DFT results

crystal; space group; system; theory; remark; result
ordered Ta0.1Nb0.9 (101) surface; P4/mmm, #123; 9.6 Å film; r²SCAN; -; "mean nearest-neighbor separation 2.736 Å; film thickness measured between the outermost atomic centers 8.645 Å; shortest interatomic distance 2.665 Å"
Ca3Sb2S4Te2; C2/m; neutral Te-on-Ca antisite (site 2 of 2), 33-atom cell, from the pure elements; HSE06+D3(BJ); doubtful: it includes the strain energy of another functional's geometry; formation enthalpy 5.89 eV
PtCuAg4; C2/m, #12; -; GGA-PBEsol; -; "density of states within about 0.4 eV of the Fermi energy 0.329 states/eV per atom; PtCu5–PtAg5 mixing energy (C2/m endmembers as reference) 57.16 meV/atom"
Y5ScRh3Pd3; Imm2, #44; -; r2SCAN+D3(BJ); -; calculated VBM–CBM gap 0.00 eV
Ti3Ni; Cmcm, #63; -; vdW-DF2; doubtful: it includes the strain energy of another functional's geometry; heat of formation -0.15 eV atom⁻¹
YScIn2N4; P21/m; (010) surface, 5.0 Å film; HSE; -; calculated VBM–CBM gap 1.51 eV
ordered AgTlS1.5Te0.25Se0.25; P1, #1; -; GGA-PBEsol; -; atomic volume 26.3 Å^3/atom
AuAg2Sn; P4/mmm; Cd substituting for Sn, 1 in 8; r²SCAN; -; energy of substitution -0.45 eV